Simulation summary

1. InSb2Te3Se (space group Pm): LDA (remark: doubtful: it includes the strain energy of another functional's geometry) energy relative to the composition-weighted average of InSb2Te4 and InSb2Se4 in their R-3m forms 7.796 meV per atom
2. InSb2Te2Se2 (space group P2/m): PET-MAD-S 1.6 (machine-learned potential) (remark: doubtful: it includes the strain energy of another functional's geometry) energy relative to the composition-weighted average of InSb2Te4 and InSb2Se4 in their R-3m forms 13.58 meV per atom